Simulation summary

DFT-PBEsol gives CuSrGe<sub>3</sub> [I4mm] a ΔH<sub>f</sub> of -0.39 eV/atom.